crystal & space group & functional & high-frequency relative permittivity & RI & birefringence Δn & sub-gap reflectivity R & electronic polarizability αe [Å³ per formula unit] \\
\hline
FeNbMoO6 & P4_2nm & HSE06 hybrid DFT & 6.35 & 2.52 & 0.003 & 0.187 & 15.7 \\